Calculated properties

PBE0-D3(BJ)/SMD//B3LYP-D4 with 12 explicit outer waters gives [SnCl2(OH)4]²⁻ + H⁺ + Cl⁻ ⇌ [SnCl3(OH)3]²⁻ + H2O in water (remark: not checked against measurements, and ωB97M-V/SMD's mean absolute error on binding constants is 1.8 log units) a log10 equilibrium constant (25 °C) of 3.0.

RPBE//r2SCAN+rVV10 gives the etch step (*Si)2(*SiH)SiH + NF2(g) → (*Si)2(*SiH)Si• + NHF2(g) (NF2• taking H) on Si(100)-(2×1), with one H on each dimer atom (1.18 nm² cell) (remark: r2SCAN+rVV10 missed its lab check on barriers; semilocal DFT tends to lower or remove radicals' barriers) an intrinsic activation barrier (referenced to the adsorbed reactants) of 0.34 eV, a transition-state energy minus the sum of the isolated reactant energies of 0.50 eV, a backward activation energy Ea,b (adsorbed products as reference) of 0.20 eV and a maximum energy increase from any state to any later state along the reaction path, counting desorption of 0.50 eV.

scalar-relativistic Hartree-Fock gives a single gas-phase pair of neutral Mn and Cu atoms (head-on impact, CM-frame energies, lowest electronic state obtained) (remark: not checked against measurements) a closest-approach distance at 1 eV of 2.092 Å, a closest-approach distance at 3 eV of 1.839 Å, a closest-approach distance at 10 eV of 1.523 Å, a closest-approach distance at 30 eV of 1.248 Å, a closest-approach distance at 100 eV of 0.957 Å and a closest-approach distance at 300 eV of 0.725 Å.

r2SCAN + transition-state theory predicts that an O vacancy in amorphous Ga2O3 (180-atom sample no. 7) (remark: a learned potential made the glass; not checked against measurements; corrected for the glass's own relaxation) has an Ea of defect diffusion in charge state +2, 100–400 °C of 1.50 eV and an Arrhenius pre-exponential of the diffusivity as log10(D0 in cm²/s), q = +2, T = 100–400 °C of -1.1.

harmonic transition-state theory on r2SCAN+rVV10//rev-vdW-DF2 predicts that the elementary step NH3* + I* ⟶ NH2* + HI* on Al-terminated γ-phase TiAl(110) (remark: the same calculation in rev-vdW-DF2 missed its lab check on barriers; a lower minimum lies just before the saddle; only an estimate, as no saddle converged; the slab's lower magnetic state isn't used) has a log10 of the site-normalized forward rate constant in s⁻¹ at unit coverages, 200 °C of -4.8, a log10 of the site-normalized forward rate constant in s⁻¹ at unit coverages, 300 °C of -1.6 and a log10 of the site-normalized forward rate constant in s⁻¹ at unit coverages, 400 °C of 0.7.

ωB97M(2)//PBE0-D3(BJ) predicts that gaseous MoO has an energy of the broken-symmetry triplet relative to the quintet of 20.6 kJ/mol and an energy of the broken-symmetry singlet relative to the quintet of 52.6 kJ/mol.

DFT (r2SCAN) predicts that O on N's site next to a vacancy of Si in Si2N2O (Cmc21) (charge -3, C1 symmetry, atom: the defect's O, with 2 Si as neighbours) has a largest wavenumber from the one-atom partial Hessian (rest of the lattice frozen) of 1052 cm-1, a ν̃_E (intermediate-stiffness axis, all other atoms fixed) of 369 cm-1 and a single-atom vibrational frequency in the softest direction with all other atoms frozen of 291 cm-1.

harmonic transition-state theory on RPBE//rev-vdW-DF2 predicts that *COOH → *COH + *O over Ni(111) has a log₁₀ of the forward rate constant kf (s⁻¹) at 200 °C of -1.3, a log₁₀ of the forward rate constant kf (s⁻¹) at 300 °C of 1.1, a log₁₀ of the forward rate constant kf (s⁻¹) at 400 °C of 2.9 and a log10 of the reverse reaction rate per site in s⁻¹ at unit coverages and 300 °C of 0.3.

DFT (r2SCAN) predicts that a zirconium interstitial in Zr4Al3 (P6/mmm, hexagonal) (with one aluminum atom dislodged from its original site) has a relaxation volume V_rel calculated with a supercell of 189 lattice sites of 31.7 Å3 and a d_min(defect–Al) of 2.78 Å.

rev-vdW-DF2 gives WOI2 on W(110) (remark: this method missed its lab check on binding energies; some starts fell apart, so it may be short-lived) a Gibbs free energy change on adsorption (harmonic) at 200 °C and 10 Pa of -4.64 eV, a Gibbs free energy change on adsorption (harmonic) at 300 °C and 10 Pa of -4.34 eV and a Gibbs free energy change on adsorption (harmonic) at 400 °C and 10 Pa of -4.04 eV.

RPA@PBEsol//r2SCAN+rVV10 gives the reaction O(surface) + 2 HBr(g) → 2 Br(surface) + H2O(g) on initially bare rutile TiO2(110), after replacing 2.6 O per nm² by 2 Br each (1.15 nm² cell) (remark: not checked against measurements; a rebuilt layer, which a real surface needn't reach; sensitive to the slab's thickness) a coverage-averaged reaction energy, 0 → this coverage of -0.93 eV.

LAK on r2SCAN geometries gives β-Ga2O3 (C2/m) with H on 1.67% of the O sites (9.5×10²⁰ cm⁻³) (periodic array of neutral dopants, site beside 3 Ga (1 of them tetrahedral), at the undoped r2SCAN lattice, site symmetry m, no spin-orbit coupling) (remark: not checked against measurements; another form is close in energy, and other methods may prefer it) a height of the Fermi level above the conduction band bottom in the undoped crystal with the same free-electron density and a uniform neutralising background of 1.026 eV.

DFT (PBEsol) predicts that the Al_Ti substitutional defect in the TiN(001)/m-ZrO2(010)/TiN(001) heterostructure with 5.5 O/nm² in excess (d = 1.0 Å from the electrode's outermost plane, interface 1, 5 N + 1 O coordination, 9.2×10¹³ cm^-2) (remark: one site in one model; the defect moves or rebonds away from this site; not checked against measurements) has a defect formation energy, Fermi level at that of the electrode, fcc Al and hcp Ti references of 1.77 eV.

DFT (r2SCAN) gives In replacing Hf near the interface of an amorphous HfO2 layer on amorphous InGaZn4O7 (0.7 Å into the amorphous HfO2 from interface 1, at a site bonded to 5 O, Fermi level at the VBM of amorphous InGaZn4O7, against tetragonal In and hcp Hf) (remark: one site in one model; not checked against measurements) a formation energy (q = +1) of 6.48 eV, a formation energy (q = 0) of 7.01 eV and a formation energy (q = -1) of 7.66 eV.

CCSD(T)//PBE0-D3(BJ) predicts that the gas-phase reaction Ti(CF3)(OMe)3 → Ti(CF3)(OMe)2 + OMe (remark: not checked against measurements; a species has a lower, rearranged form) has a reaction enthalpy for bond cleavage at 298 K of 414.8 kJ/mol.

ωB97M-V/C-PCM//B3LYP-D4 predicts that breaking of the Si–O bond in the SiO2 model compound Si(OH)3-OSi(OH)3 by HF combined with H3PO4 under aqueous conditions (3 additional explicit water molecules, 1 M preassociated etchant, associative pathway) (remark: this method missed its lab check; the change with temperature is unreliable) has a lg(k/s⁻¹) per bond from Eyring theory at 80 °C and c(preassociated etchant) = 1 mol/L of 1.3 and a lg(k/s⁻¹) per bond from Eyring theory at 160 °C and c(preassociated etchant) = 1 mol/L of 1.1.